rev-vdW-DF2//r2SCAN+rVV10 gives the reaction Mo(NtBu)2(NMe2)2 → Mo(NtBu)2(NMe2)* + NMe2* (Mo(NtBu)2(NMe2)2 = bis(tert-butylimido)bis(dimethylamido)molybdenum) on Mo(110) (clean surface) (1.54 nm² surface unit cell) (remark: not checked against measurements) an energy of the adsorbed products relative to the separated reactants, with surface annealing of -5.17 eV.